Sn2GeSi3N8 [Pm, No. 6], (001) in-plane biaxial strain of +2.4% / GGA-PBEsol / atomic volume 12.9 Å^3/atom
Li3Ga3NbO8 [R-3m, No. 166] / GGA-PBE / calculated density 4.745 g/cc / mean nearest-neighbour distance 2.079 angstrom / lattice parameter a 6.062 angstrom / c-axis length 14.88 angstrom / average nearest-neighbor distance at the 6-coordinate Ga site 2.066 angstrom
GaAlO3 [R3c] / GGA-PBEsol / formation energy -2.55 eV/atom
Hf2Ta2TiSe10 [P3m1], +1% biaxial strain in the (0001) plane / PBE+D3(BJ) / lattice parameter a 3.593 angstrom / c-axis length 30.11 angstrom / calculated density 7.676 g/cc / mean nearest-neighbour distance 2.619 angstrom / shortest Ta nearest-neighbour distance 2.622 angstrom / longest Ta bond length in the first coordination shell 2.624 angstrom